First-principles data

clean Ta(110), ordered monolayer of the alcohol C12H26O (R-OH → RO* + ½ H2, R = dodecyl), areal density 4.35 nm⁻², 1-molecule supercell by rev-vdW-DF2 (remark: this kind of calculation missed its lab check; such changes were mostly too negative) => change in work function on coating -2.30 eV
orthorhombic nickel monogermanide (NiGe) (No. 62), MnP structure with b < a < c, under uniaxial tensile stress in the [100] direction by r²SCAN => volume change (at 1% tensile strain) 0.2 %, volume change (at 2.5% tensile strain) 0.5 %, volume change (at 5% tensile strain) 0.9 %, volume change (at 7.5% tensile strain) 1.2 %, volume change (at 10% tensile strain) 1.3 %, volume change (at 12.5% tensile strain) 1.5 %
(2×1)-reconstructed Si<sub>0.75</sub>Ge<sub>0.25</sub>(001) surface terminated with hydrogen except at the reaction site, band of the symmetric Si-H stretch of SiH3 bonded to Si (2 modes per cell) at the reacting site after the step Si2H6(g) → SiH3* + SiH3* (at the two atoms of one dimer (bare Si and bare Si)), slab model with a cell area of 2.4 nm² by rev-vdW-DF2 (remark: the product may have lower forms) => mean length of the stretching bonds 1.498 Å
gas-phase dissociative attachment (e + MgH(NiPr<sub>2</sub>) → NiPr<sub>2</sub> + MgH⁻) by PBE0-D3(BJ)//ωB97X-D3(BJ) (remark: not checked against measurements) => thermochemical threshold energy at 0 K 2.12 eV
monoclinic hafnium dioxide (No. 14), pair made of substitutional Zr on the Hf site and substitutional Sc on the Hf site, charge 0, spin 1/2, about C1 symmetry, nucleus: O with 2 Hf at 2.02 to 2.11 Å and 1 Sc at 2.06 Å, 2.77 Å from the atom with the most spin by r²SCAN on HSE06 geometries (remark: in a test radical the isotropic part was over 25% off the all-electron value) => isotropic ¹⁷O hyperfine coupling a -9.92 MHz, axial ¹⁷O hyperfine coupling b (A∥ = a + 2b) -9.28 MHz
HfO<sub>2</sub>:In (Pca2₁, 6.25% cation-site substitution, 1.56% of O sites vacant for charge balance), in-plane cell vectors of the polar phase's (111) plane scaled by +2% biaxial strain, own orientation of lowest energy, one special quasi-random Hf<sub>30</sub>In<sub>2</sub>O<sub>63</sub> cell by HSE06 on r²SCAN+rVV10 geometries (remark: not checked against measurements) => energy relative to the polar Pca21 film 0.0 meV per formula unit
orthorhombic dinickel silicide (Ni<sub>2</sub>Si) (No. 62), Li diffusing interstitially, b is the shortest and c the longest lattice vector by PBEsol on r²SCAN geometries (remark: not checked against measurements) => migration barrier (along [010]) 0.66 eV, migration barrier (within the (100) plane) 0.86 eV, migration barrier (in all three dimensions) 1.05 eV, solution energy at the highest saddle (against bulk Li) 3.45 eV
the reaction Ir(CH2CHCH2)(CO)3* → Ir(CH2CHCH2)(CO)2* + CO* on Ir(211) precovered with 7.7 CO per nm², 1.82 nm² cell by harmonic transition-state theory on RPBE//rev-vdW-DF2 (remark: an adsorbed state may be short-lived; it may split as it lands; may be too fast, as any rise to the separated fragments isn't counted; the reactant is unbound in this method, so this means little) => log10 of the forward rate constant in s⁻¹ (200 °C) 12.3, log10 of the forward rate constant in s⁻¹ (300 °C) 12.4, log10 of the forward rate constant in s⁻¹ (400 °C) 12.5
As dangling bond (back-bonds to one As, one Ga and one In) near Al<sub>2</sub>O<sub>3</sub> on In<sub>0.5</sub>Ga<sub>0.5</sub>As(001) with an As-terminated surface, 1.4 Å into the In0.5Ga0.5As from interface 2, the lower As-terminated (001) face of In0.5Ga0.5As against Al2O3, total charge 0, reaction: As-H + H′2 → As-H′ + HH′ by HISS (remark: one path at one site in one model; an end point may not be fully relaxed; the path dips below its start; not checked against measurements) => reaction energy (final less initial state) 0.00 eV
surface reaction MoO<sub>2</sub>Br<sub>2</sub>_ads → MoO<sub>2</sub>Br_ads + Br_ads on Mo(321) with 12.6 × 10¹⁴ cm⁻² of preadsorbed NH, periodic surface cell of 1.11 square nanometres by harmonic transition-state theory on r²SCAN+rVV10//rev-vdW-DF2 (remark: the same calculation in rev-vdW-DF2 missed its lab check on clean surfaces' barriers; may be too fast, as any rise to the separated fragments isn't counted) => log10 of the reaction probability per collision from the gas (300 °C, if the layer doesn't block it) 0.0
breaking of the silicon-silicon bond in SiF<sub>3</sub>-Si(OH)<sub>3</sub> (a molecular model of silicon) by the OH⁻ ion in water, 3 added explicit waters, c(etchant) = 1 mol/L, along the associative path by ωB97M-V/SMD//B3LYP-D4 (remark: this method missed its lab check; the change with temperature is unreliable) => Gibbs energy barrier at 80 °C (largest rise from the reactants or any minimum reached first) 87.6 kJ/mol, log10 of the Eyring rate per bond in s⁻¹ (80 °C, 1 mol/L of etchant) -0.1
wurtzite aluminium nitride, pair made of substitutional Y on the Al site and substitutional Sc on the Al site, minimum-energy configuration at every charge state by HSE06 (remark: its two charges lie on unlike sites or axes; not checked against measurements) => transition level above the valence band top at a hydrostatic volume change of -1.5% (0/-1) 5.397 eV, transition level above the valence band top at a hydrostatic volume change of +1.5% (0/-1) 5.284 eV, transition level above the valence band top at -2% biaxial strain in the (001) plane (0/-1) 5.453 eV, transition level above the valence band top at +2% biaxial strain in the (001) plane (0/-1) 5.173 eV, transition level above the valence band top at -1% strain under uniaxial stress along [100] in the most favourable orientation (0/-1) 5.358 eV, transition level above the valence band top at +1% strain under uniaxial stress along [100] in the most favourable orientation (0/-1) 5.300 eV
loss of one N(CH<sub>3</sub>)<sub>2</sub> ligand from Al(N(CH<sub>3</sub>)<sub>2</sub>)2(acac)* to form Al(N(CH<sub>3</sub>)<sub>2</sub>)(acac)* and N(CH<sub>3</sub>)<sub>2</sub>* on the Al/Ru termination of RuAl(110), acac: acetylacetonate by optB88-vdW//rev-vdW-DF2 (remark: the same calculation in rev-vdW-DF2 missed its lab check) => activation barrier from the adsorbed reactant 0.90 eV, energy of the transition state relative to the gas-phase reactant -1.98 eV
Ru(0001)-(1×1)-H with H in all fcc hollows, O atom (in a molecule with no bond to the surface; bonded to C and Hf; O-C 1.39 Å, O-Hf 1.93 Å; one of 3 alike) of intact adsorbed Hf(OMe)4, surface coverage 0.99 nm⁻² by r²SCAN ΔSCF on r²SCAN+rVV10 geometries (remark: not checked against measurements) => initial-state part of the O 1s shift (relative to O bonded to C and Hf in gaseous Hf(OMe)4, after adding the adsorbate-free surface's work function) 0.72 eV
reaction Ni(tmeda)Cl* + Al(CH3)2Cl2* → Ni(tmeda)(CH3)Cl* + Al(CH3)Cl2* on Al-terminated Ni2Al3(10-11), tmeda: tetramethylethylenediamine by harmonic transition-state theory on rev-vdW-DF2 (remark: this method missed its lab check on barriers; a bond is so stretched that an adsorbate may be little more than its pieces; the barrier may be far too high, as the path may not begin at the reactant's lowest pose; further bonds break past the saddle) => log10 of the backward rate constant in s⁻¹ (300 °C, per site at unit coverages) -1.1
clean Pt(111), reaction CoCp(CO)2 → Co(C5H5)(CO)* + CO* (dissociative adsorption), 1.07 nm² simulation cell by RPBE//r²SCAN+rVV10 (remark: not checked against measurements; its electronic state is in doubt) => adsorption energy before reaction (negative if bound) -0.86 eV
C-for-O substitution with H introduced near the bixbyite In<sub>2</sub>O<sub>3</sub>(001)/amorphous Al<sub>2</sub>O<sub>3</sub> heterointerface, 2.5 Å inside the bixbyite In<sub>2</sub>O<sub>3</sub> layer, measured from interface 1 by HSE06 (remark: one site in one model; a metastable level; this method missed its lab check) => transition level above valence band of bixbyite In2O3 (0/-1) 2.26 eV
amorphous In-Ga-Zn oxide (In:Ga:Zn = 3:2:1), Ga atom (with a share of the trapped electrons; neighbours O at 1.92, 1.95 and 2.04 Å; nearest metal In at 2.70 Å; 4.02 Å from the defect) at interstitial H (charge -1; as a hydroxyl; nearest metals Ga at 2.3 Å, In at 2.3 Å, In at 2.6 Å, In at 2.9 Å and Ga at 2.9 Å) by r²SCAN (remark: not checked against measurements; a learned potential made the glass; it may ionize in a larger cell; metals trap two of the electrons, and in HSE06 such forms are almost never as stable as charge +1; without the cell's charged background, about 0.2 eV higher per unit of positive charge; with the core hole its sign may differ) => initial-state Ga 1s binding-energy shift (relative to its element's mean in the defect-free film) 0.03 eV, initial-state Ga 1s binding-energy shift (relative to the same atom without the defect) -0.30 eV
bare Pd(111), ordered monolayer of the amine C8H19N (R-NH2 → RNH2*, R = octyl), 3.81 molecules per nm², 1 per cell by optB88-vdW on rev-vdW-DF2 geometries (remark: not checked against measurements; r2SCAN+rVV10's magnetism here may be an artefact) => reaction energy per molecule (from the uncoated surface and the gas, negative if favourable) -1.85 eV
gas-phase formation of Pt(CH<sub>3</sub>)Br(CO)<sub>2</sub> and CH<sub>4</sub> from Pt(CH<sub>3</sub>)<sub>2</sub>(CO)<sub>2</sub> and HBr by protonolysis by ωB97X-D3(BJ) => Pt-C distance (reacting bond in the first reactant) 2.09 Å, Pt-C Mayer bond order (reacting bond in the first reactant) 0.88, Hirshfeld charge on the Pt in the first reactant 0.27 e, H-Br distance (reacting bond in the second reactant) 1.42 Å, H-Br Mayer bond order (reacting bond in the second reactant) 0.99
fluorinated wurtzite ZnO(10-10), with 11.9 F per nm², ligand transfer F* + AlCl(CH3)2 → Cl* + AlF(CH3)2, which hands Cl to a top Zn atom (originally bonded to 4 F and 1 O; already with 1 Cl in place of as many F), 1.34 nm² cell by rev-vdW-DF2//r²SCAN+rVV10 (remark: r2SCAN+rVV10 missed its lab check on barriers; a higher saddle may lie on the way; a lower path may exist; a more strongly bound state lies off this path; the surface is metastable, as it has a lower form) => overall barrier (largest rise from any state to a later one, desorption included) 1.36 eV
ZrO<sub>2</sub>:Tb (Pca2₁, 12.5% cation-site substitution, 3.12% of O sites vacant for charge balance), zero stress, single Zr<sub>28</sub>Tb<sub>4</sub>O<sub>62</sub> SQS, single domain, axis 1 ∥ long axis, axis 3 ∥ P (fluorite reference) by r²SCAN (remark: not checked against measurements; a more distorted form of the stress-free polar phase is lower) => elastic constant C11 324 GPa, elastic constant C22 358 GPa, elastic constant C33 372 GPa, elastic constant C23 131 GPa, elastic constant C13 111 GPa, elastic constant C12 134 GPa
non-polar Pbcn phase of Hf<sub>0.75</sub>Zr<sub>0.25</sub>O<sub>2</sub> with 3.12% of the cations replaced by Ca and 1.56% of the O sites vacant for charge compensation, zero stress, one Hf<sub>23</sub>Zr<sub>8</sub>CaO<sub>63</sub> special quasirandom structure (SQS) by PBEsol (remark: not checked against measurements) => theoretical band gap (counting any defect levels) 3.8 eV
cubic Y2O3 (Ia-3), Al on Y's site next to Al on Y's site, charge +1, spin 1/2, on the Y site with 6 O at a mean 2.28 Å and the Y site with 6 O at a mean 2.28 Å, about C1 symmetry, nucleus: Y with 6 O at 2.24 to 2.34 Å, 3.83 Å from the atom with the most spin by PBEsol on HSE06 geometries (remark: a lower, rearranged state exists) => net spin on the atom (in its Voronoi cell) -0.001 electrons